Compound & System & Method & Remark & Result \\
\hline
surface reaction Mo(CH2CHCH2)3(CH2CHCH)_ads → Mo(CH2CHCH2)3_ads + CH2CHCH_ads on Mo(110) with an O precoverage of 9.1 × 10¹⁴ atoms/cm² & 1.75 nm² cell & rev-vdW-DF2 & this method missed its lab check on clean surfaces' barriers & forward activation barrier from the adsorbed reactant 0.52 eV; activation energy of the reverse reaction from the separately adsorbed products 1.35 eV \\
F transfer to the surface (MoF6* → MoF5* + F*) on the Si-terminated (112) slab of tetragonal MoSi2 with a preadsorbed I layer of 4.8 atoms nm⁻² & 1.24 nm² cell & rev-vdW-DF2 & this method missed its lab check on clean surfaces' barriers; the surface itself rearranges; the layer rearranges into a higher form than its reference, and a lower one may exist; a ligand has nearly left the adsorbed molecule & forward activation barrier from the adsorbed reactant 0.25 eV \\
dissociation of adsorbed Ru(dmbd)(CO)3 into adsorbed Ru(CO)3 and adsorbed dmbd on Ru(10-15) & dmbd: 2,3-dimethylbutadiene & RPBE//rev-vdW-DF2 & it probably has a faster way to split; DFT didn't follow the whole path & forward activation barrier from the adsorbed reactant 0.59 eV; apparent activation energy relative to the gas-phase reactant -1.30 eV \\
the reaction Ir(CH2CHCHCH2)(Cp)* → Ir(cyclo[CCHCHCHCH])(CH2CHCHCH2)* + H* on Ir(211) precovered with 7.7 CO per nm² & 1.82 nm² cell & rev-vdW-DF2 & this method missed its lab check on clean surfaces' barriers & forward activation barrier from the adsorbed reactant 1.06 eV; apparent activation energy relative to the gas-phase reactant -1.81 eV; coverage-induced shift of the transition-state energy from its clean-surface value, both relative to the gas phase 2.34 eV \\
reaction tmm* → CH2C(CH)CH2* + H* on Al-terminated Ni2Al3(10-11) & tmm: trimethylenemethane & r2SCAN+rVV10//rev-vdW-DF2 & the same calculation in rev-vdW-DF2 missed its lab check & forward activation barrier from the adsorbed reactant 2.02 eV \\
loss of one O atom from adsorbed CCO to the Rh(211) surface, leaving C2* and O*, at a CHC precoverage of 3.7 per nm² & 1.07 nm² cell & optB88-vdW//rev-vdW-DF2 & the same calculation in rev-vdW-DF2 missed its lab check on clean surfaces' barriers; the barrier may be too high, as the path starts above the reactants' lowest state; the layer rearranges into a higher form than its reference, and a lower one may exist & forward activation barrier from the adsorbed reactant 2.64 eV; activation energy of the reverse reaction from the separately adsorbed products 1.42 eV; coverage-induced shift of the transition-state energy from its clean-surface value, both relative to the gas phase 1.15 eV \\
the reaction CH3CH(CH3)NC(CH3)NC(CH3)CH3* → CH3CH(CH2)NC(CH3)NC(CH3)CH3* + H* on Al-terminated NiAl(100) & - & r2SCAN+rVV10//rev-vdW-DF2 & the same calculation in rev-vdW-DF2 missed its lab check & forward activation barrier from the adsorbed reactant 1.10 eV; apparent activation energy relative to the gas-phase reactant -2.68 eV \\
the reaction Ni(dmap)2* → Ni(CH3N(CH3)CH2C(CH3)O)(dmap)* + H* on Ni/Si-terminated NiSi(111) precovered with 3.9 CH3 per nm² & 1.54 nm² cell, dmap: 1-dimethylamino-2-propoxide & rev-vdW-DF2 & this method missed its lab check on clean surfaces' barriers; a bond is so stretched that an adsorbate may be little more than its pieces; the barrier may be far too high, as the path may not begin at the reactant's lowest pose; the layer rearranges into a higher form than its reference, and a lower one may exist & forward activation barrier from the adsorbed reactant 3.31 eV \\
the reaction SiCl2OCH(CH3)2* → SiClOCH(CH3)2* + Cl* on Si/Ti-terminated C54-TiSi2(131) (axes a < b < c) & - & rev-vdW-DF2 & this method missed its lab check & forward activation barrier from the adsorbed reactant 0.01 eV \\
the reaction Ti(NH3)CpCl* → Ti(HCl)(NH2)(Cp)* on N/Ti-terminated TiN(100) & - & optB88-vdW//rev-vdW-DF2 & the same calculation in rev-vdW-DF2 missed its lab check; the path's real top is probably higher; probably too high; only an estimate, as no saddle converged; the top lies below the separated reactants or products & forward activation barrier from the adsorbed reactant 1.91 eV \\
CHCC(ads) → CH(ads) + C2(ads) on ScSi(010) (Sc/Si termination, cell axes c < a < b) & - & optB88-vdW//rev-vdW-DF2 & the same calculation in rev-vdW-DF2 missed its lab check & forward activation barrier from the adsorbed reactant 1.41 eV \\
surface reaction CH3N* → CH3* + N* over θ-CuAl2(101) (Al/Cu termination) & - & rev-vdW-DF2 & this method missed its lab check & forward activation barrier from the adsorbed reactant 1.92 eV \\
the reaction Hf(NH3)Cl* → Hf(HCl)(NH2)* on Hf/N-terminated HfN(100) & - & rev-vdW-DF2 & this method missed its lab check; the path's real top is probably higher; probably too high; only an estimate, as no saddle converged; a reactant or product has no intact minimum & forward activation barrier from the adsorbed reactant 1.70 eV \\
*CH2C(C)O → *CHC(C)O + *H on the Al/Ru-terminated RuAl(110) facet & - & optB88-vdW//rev-vdW-DF2 & the same calculation in rev-vdW-DF2 missed its lab check & forward activation barrier from the adsorbed reactant 1.29 eV \\
Si2Cl6(ad) → SiCl2SiCl3(ad) + Cl(ad) on Ni-terminated δ-Ni2Si(100) (axis lengths b < a < c) with Ni precoverage 22.9 nm⁻² & 1.05 nm² cell & r2SCAN+rVV10//rev-vdW-DF2 & the same calculation in rev-vdW-DF2 missed its lab check on clean surfaces' barriers; may include the slab's own magnetism; the saddle is mainly another motion than the bond's breaking & forward activation barrier from the adsorbed reactant 0.06 eV; apparent activation energy relative to the gas-phase reactant -1.48 eV \\
dissociation of adsorbed ScCl3 into adsorbed ScCl2 and Cl on C2H5-precovered Al/Sc-terminated Al3Sc(111) (5.2 C2H5/nm²) & 1.16 nm² cell & RPBE//rev-vdW-DF2 & the saddle has no imaginary mode on a rigid slab; the layer rearranges into a higher form than its reference, and a lower one may exist; getting through the layer probably has a higher barrier & forward activation barrier from the adsorbed reactant 1.33 eV; apparent activation energy relative to the gas-phase reactant 1.19 eV \\
adsorbed Al(CH3)3 splitting into adsorbed Al(CH3)2 and CH3 on the η2-CuAl(001) slab (Al/Cu-terminated, axes b < c < a) & - & rev-vdW-DF2 & this method missed its lab check & forward activation barrier from the adsorbed reactant 0.05 eV; apparent activation energy relative to the gas-phase reactant -1.20 eV \\